Simulation summary

- substrate-free Hf$_{0.5}$Zr$_{0.5}$O$_2$ film with a thickness of 8 cation layers, cut parallel to the (110) plane of the polar Pca21 crystal, polar axis: c, ordering: alternate Hf and Zr planes, adsorbate loading per face: 3 HF per 37 Å²: r2SCAN+rVV10 (remark: the same calculation in HSE06 missed its lab check; sensitive to the arrangement of H; the k-mesh can miss a band edge) ionization energy from the bulk VBM averaged over both surfaces 7.91 eV
- a free-standing (112) film of 3 cation layers cut from tetragonal (P42/nmc) ZrO2, indexed on a 3.6 × 3.6 × 5.2 Å cell, bare, held to its symmetry: r2SCAN+rVV10 (remark: not checked against measurements; keeps its phase only while its symmetry is held; the k-mesh can miss a band edge) ionisation energy (mean of both faces) 5.93 eV, E$_{vac}$ − E$_{CBM}$ averaged over both faces 2.16 eV, calculated band gap (counting any surface states) 3.8 eV
- a free-standing (011) film of 8 cation layers cut from monoclinic (P21/c) HfO2, in-plane lattice relaxed, with areas as cut, bare: HSE06 on r2SCAN+rVV10 geometries (remark: this method missed its lab check; the k-mesh can miss a band edge) ionization energy from the bulk VBM averaged over both surfaces 7.11 eV